Q: What does PBEsol on HSE06 geometries give for the W_Hf-Va_O associate in HfZrO4 in Pc (polar orthorhombic phase, Hf and Zr in alternate (001) planes, charge 0, spin 1, on the O site with 2 Hf and 2 Zr at a mean 2.19 Å, about C1 symmetry, nucleus: W with 6 O at 2.07 to 2.17 Å, part of the defect and with the most spin) (remark: transition-metal guests' couplings missed their lab check; the orbital term is left out, and may be large; the isotropic part lacks core polarization)?
A: The dipolar hyperfine constant T(¹⁸³W) (A∥ = A_iso + 2T) is 7.27 MHz.

Q: What does r2SCAN on HSE06 geometries give for W_Hf in HfO2 in Pca21 (charge -1, spin 3/2, about C1 symmetry, nucleus: W with 6 O at 2.07 to 2.23 Å, part of the defect and with the most spin) (remark: transition-metal guests' couplings missed their lab check; the electron may be partly the host's own; the orbital term is left out, and may be large; the isotropic part lacks core polarization; in a test radical the isotropic part was over 25% off the all-electron value)?
A: The dipolar hyperfine constant T(¹⁸³W) (A∥ = A_iso + 2T) is -2.41 MHz.